{"compound": "orthorhombic WO3", "space_group": "Cmcm, orthorhombic", "system": "conduction electrons", "method": "r²SCAN+SOC", "Seebeck coefficient at 300 K and a carrier concentration of 1e+18 cm⁻³ [uV/K]": -425, "Seebeck coefficient at 300 K and a carrier concentration of 1e+19 cm⁻³ [uV/K]": -240, "Seebeck coefficient at 300 K and a carrier concentration of 1e+20 cm⁻³ [uV/K]": -132, "Seebeck coefficient at 300 K and a carrier concentration of 1e+21 cm⁻³ [uV/K]": -42}
{"compound": "monoclinic Fe3B7O14", "space_group": "Cc, monoclinic", "method": "r²SCAN+U", "O a-axis RMS displacement at 298 K [Å]": 0.063, "root-mean-square displacement of oxygen atoms along b at 298 K [Å]": 0.063, "298 K rms displacement ⟨u_c²⟩^(1/2) of oxygen atoms [Å]": 0.068}
{"compound": "triclinic As2Te2S", "space_group": "P-1, triclinic", "system": "hole-type charge carriers", "method": "r²SCAN+SOC", "remark": "The undoped crystal's own electrons and holes change the coefficient by 10 μV/K or more up to 10¹⁹ per cm³ at 600 K and up to 10²⁰ at 900 K, and the second set's often at heavier doping and lower temperature too. Those values, of which some even have their sign reversed, hang on the gap, and on giving electrons and holes the same relaxation time. r2SCAN usually makes a gap too narrow. HSE06 gives these bands a gap of 0.74 eV", "Seebeck coefficient at 900 K and a carrier concentration of 1e+18 cm⁻³ [uV/K]": -200, "Seebeck coefficient at 900 K and a carrier concentration of 1e+19 cm⁻³ [uV/K]": -67, "Seebeck coefficient at 900 K and a carrier concentration of 1e+20 cm⁻³ [uV/K]": 249, "Seebeck coefficient at 900 K and a carrier concentration of 1e+21 cm⁻³ [uV/K]": 113}
{"compound": "SeS", "space_group": "P1", "method": "r²SCAN and r²SCAN+rVV10", "electronic contribution to the dielectric constant": 7.31, "ionic contribution to the dielectric constant": 0.49, "optical index n": 2.70, "optical birefringence": 0.860, "sub-gap reflectivity R": 0.212, "α_e [Å³ per formula unit]": 8.32}
{"compound": "tetragonal Sm2ReO5", "space_group": "P4/n, tetragonal", "method": "r²SCAN", "average self-force constant of Sm [N/m]": 209, "average self-force constant of Re [N/m]": 665, "average self-force constant of O [N/m]": 194}
{"compound": "SrCuScTe2S", "space_group": "Cmcm", "method": "r²SCAN+SOC", "remark": "The undoped crystal's own electrons and holes change the coefficient by 10 μV/K or more up to 10¹⁸ per cm³ at 600 K and up to 10¹⁹ at 900 K, and the second set's often at heavier doping and lower temperature too. Those values hang on the gap, and on giving electrons and holes the same relaxation time. r2SCAN usually makes a gap too narrow. HSE06 gives these bands a gap of 0.90 eV", "Seebeck coefficient α at 300 K without doping [uV/K]": 98, "Seebeck coefficient α at 600 K without doping [uV/K]": 31, "Seebeck coefficient α at 900 K without doping [uV/K]": 15}
{"compound": "orthorhombic Ba5Sb4", "space_group": "Cmce, orthorhombic", "method": "r²SCAN+SOC", "remark": "The undoped crystal's own electrons and holes change the coefficient by 10 μV/K or more up to 10¹⁹ per cm³ at 600 K and up to 10²⁰ at 900 K, and the second set's often at heavier doping and lower temperature too. Those values hang on the gap, and on giving electrons and holes the same relaxation time. r2SCAN usually makes a gap too narrow. HSE06 gives these bands a gap of 0.69 eV", "Seebeck coefficient α at 300 K without doping [uV/K]": 309, "Seebeck coefficient α at 600 K without doping [uV/K]": 143, "Seebeck coefficient α at 900 K without doping [uV/K]": 63}
{"compound": "monoclinic PbC10N2H8Br2", "space_group": "C2/m, monoclinic", "system": "hole-type charge carriers", "method": "HSE06+SOC", "Seebeck coefficient at 900 K and a carrier concentration of 1e+18 cm⁻³ [uV/K]": 753, "Seebeck coefficient at 900 K and a carrier concentration of 1e+19 cm⁻³ [uV/K]": 555, "Seebeck coefficient at 900 K and a carrier concentration of 1e+20 cm⁻³ [uV/K]": 356, "Seebeck coefficient at 900 K and a carrier concentration of 1e+21 cm⁻³ [uV/K]": 150}